DFT results

Compound & Symmetry & System & Functional & Remark & Result \\
\hline
Ti6InBi & Amm2 & - & DFT (r2SCAN) & - & lattice constant a 4.791 Å; lattice constant b 6.031 Å; lattice constant c 10.11 Å \\
MgTiIrAl & F-43m & Tl substituting for Al, 6.25% Tl & hybrid DFT (HSE06) & - & lattice constant a 6.214 Å; mean distance from the doped site to its 8 nearest neighbours 2.787 Å; change in volume per atom 0.839 % \\
InAu2Y & - & (11-20) film, about 9 Å thick (on the ordered crystal's own axes) & DFT (PBEsol) & - & lattice constant a 8.119 Å; lattice constant b 8.895 Å; mean distance to the nearest neighbour 2.852 Å; height between the outermost atoms 7.510 Å \\
Zn6Mg2SeSTe6 & Cm, no. 8 & - & hybrid DFT (HSE06) & - & lattice constant a 28.05 Å; lattice constant b 4.294 Å; lattice constant c 7.433 Å; density 4.907 g/cm³; mean distance to the nearest neighbour 2.570 Å; β of the conventional cell 95.04 ° \\
manganese aluminum (MnAl) & Pm-3m, no. 221 & substitutional Zn on the Mn site (Zn_Mn), 1 in 16 & DFT (r2SCAN) & - & lattice constant a 3.030 Å; mean distance from the doped site to its 8 nearest neighbours 2.653 Å; change in volume per atom -0.127 % \\
In7P5As2 & I-4m2 & Mg substituting for In (site 2 of 4), 1 in 14 & DFT (r2SCAN) & - & lattice constant a 4.192 Å; lattice constant c 42.08 Å; mean distance from the doped site to its 4 nearest neighbours 2.578 Å; change in volume per atom -0.406 % \\
VTi5N3 & Cmmm, no. 65 & substitutional Cr on the vanadium site (Cr_V), 1 in 4 & DFT (r2SCAN) & - & lattice constant a 6.968 Å; lattice constant b 20.58 Å; lattice constant c 3.004 Å; mean distance from the doped site to its 3 nearest neighbours 2.024 Å; change in volume per atom 0.067 % \\
BiHfMg & Fmmm, no. 69 & - & DFT (r2SCAN) & doubtful: the k-mesh, or the interpolation on it, may be too coarse & lattice constant a 6.194 Å; lattice constant b 6.210 Å \\
Ga2NiRhSr & I-4m2, no. 119 & - & DFT (r2SCAN) & - & lattice constant a 4.157 Å; lattice constant c 10.79 Å \\
Ni4CaBaGe2 & P-6m2, no. 187 & substitutional Mn on the Ni site (Mn_Ni) (6-fold site), 1 in 16 & DFT (r2SCAN) & - & lattice constant a 4.112 Å; lattice constant c 10.50 Å; mean distance from the doped site to its 6 nearest neighbours 2.479 Å; change in volume per atom 1.326 % \\
Sc4GeC2Bi & P-6m2, no. 187 & substitutional P on the C site (P_C), 1 in 8 & DFT (r2SCAN) & - & lattice constant a 3.439 Å; lattice constant c 14.26 Å; mean distance from the doped site to its 6 nearest neighbours 2.487 Å; change in volume per atom 2.500 % \\
Cu4Mg2Ca & I4/mcm, no. 140 & - & DFT (r2SCAN) & - & lattice constant a 7.723 Å; lattice constant c 8.075 Å; density 4.729 g/cm³; mean distance to the nearest neighbour 2.623 Å; shortest distance between two atoms 2.522 Å \\